Mg2AuCd(110) surface (space group Fm-3m), 4.7 Å slab | RPBE | work function 3.76 eV